DFT results

Formula & Symmetry & Case & Functional & Remark & Average initial-state La 3d core-level shift (CLS, binding-energy scale) from pristine bulk for 2 atoms in the shell 3.1 Å from the defect center, lower in value of the shell's 2 environments [eV] & La 3d BE(defective) − BE(pristine), initial state only, 2-atom mean for the higher-valued of 2 kinds of site at 3.1 Å from the defect centre [eV] & Initial-state La 3d core-level binding energy shift relative to the pristine crystal for an atom 4.2 Å from the defect center [eV] \\
\hline
hexagonal La2O3 & P-3m1 & Sr on La's site next to a vacancy of O, charge -1, on the O site with 6 La at 2.73 Å & r2SCAN meta-GGA & such values missed their lab check, which had only other elements & -0.27 & -0.21 & -0.23 \\